First-principles data

Q: What does DFT-r2SCAN give for the oxygen interstitial in tetragonal Ti2CN (#141) (most stable site, O takes a site of N and pushes that atom out, O next to 6 Ti and 1 C, one N atom moved from its own site to a site of C, host C displaced off the lattice sites)?
A: The ħω_min of the three O normal modes (frozen host) is 44 meV, the O vibrational energy ħω (middle of three modes, frozen host lattice) is 47 meV and the highest of the three localised-mode energies of oxygen (frozen host) is 57 meV.

Q: What does DFT-r2SCAN give for interstitial O in NiSi (Pnma) (most stable site, O next to 1 Si and 3 Ni)?
A: The ħω_min of the three O normal modes (frozen host) is 50 meV, the O vibrational energy ħω (middle of three modes, frozen host lattice) is 53 meV and the highest of the three localised-mode energies of oxygen (frozen host) is 84 meV.

Q: What does DFT-r2SCAN give for the bound O–vacancy pair, with the vacancy on the Ti site, in tetragonal TaTiN2 (#141) (O adjacent to 1 Ti, 2 Ta, 3 N) (remark: the real crystal is probably full of vacancies, unlike this ideal one)?
A: The ħω_min of the three O normal modes (frozen host) is 65 meV, the O vibrational energy ħω (middle of three modes, frozen host lattice) is 82 meV and the highest of the three localised-mode energies of oxygen (frozen host) is 86 meV.